DFT results

Q: What does DFT-r2SCAN give for YScZr6Cu4 in I4mm?
A: The energy of formation is -0.10 eV/atom.

Q: What does HSE06+D3(BJ) give for TiW$_{2}$S$_{8}$ in P-3m1?
A: The theoretical smallest direct gap is 0.793 eV.

Q: What does DFT-PBEsol give for La$_{3}$CoGa$_{5}$ in P-62m?
A: The density of states within about 0.2 eV of the Fermi level is 0.685 states/eV per atom.

Task: estimate the OFR2 result for Ta$_{3}$Ir$_{2}$PdGaAlIn in Pm.
Answer: density of states within about 0.2 eV of the Fermi level 0.455 states/eV per atom

Task: estimate the HSE06+BSE result for rhombohedral LaGaO3 in R-3c (+1.8% shear strain between [0001] and [1-100]).
Answer: refractive index at 589 nm with excitons 2.179

Q: What does TM give for LaTlInSbSe4 in P2/m?
A: The volume is 29.5 Å³/atom.

Task: estimate the DFT-PBEsol result for SrLa2Cu3Ag3 in P-62m.
Answer: theoretical band gap 0.00 eV

Q: What does OFR2 give for WMnFeGa in F-43m?
A: The energy of formation is -0.11 eV/atom.

Q: What does DFT-HSE06 give for La3CuHfS7 in P63 (remark: doubtful: it relaxed to a cell whose proportions differ from the given one's by over 8%)?
A: The volume is 23.9 Å³/atom.

Task: estimate the DFT-PBEsol result for Ba5In in P4/mmm.
Answer: volume 50.8 Å³/atom

Q: What does SCAN give for B20 PtAl in P213 (-1.6% uniaxial strain along [001])?
A: The density of states within about 0.2 eV of the Fermi level is 0.182 states/eV per atom.

Q: What does DD-r2SCANH give for C38H40Cl6N6O2S2 in P-1 (at 0.5 GPa)?
A: The theoretical band gap is 1.21 eV.

Task: estimate the r2SCAN+D4 result for SbSeBr in P6$_{3}$mc.
Answer: energy of formation -0.54 eV/atom

Q: What does PET-OMat-S (machine-learned potential) give for Mn$_{5}$Mo$_{2}$ in I4/mmm?
A: The shear modulus (Hill average) is 66.10 GPa, the Young's modulus (Hill average) is 171.5 GPa, the elastic constant C11 is 209.9 GPa, the elastic constant C12 is 142.4 GPa, the elastic constant C13 is 93.15 GPa and the elastic constant C33 is 201.0 GPa.

Q: What does HSE12s give for SrCa$_{7}$Ni$_{4}$ in P1 (+4.5% biaxial strain in the (100) plane, other dimensions held)?
A: The density of states within about 0.4 eV of the Fermi level is 0.626 states/eV per atom.

Q: What does DFT-r2SCAN give for Sn4Ge10SiC in P1?
A: The longest distance from C to its first shell of neighbours is 2.275 Å.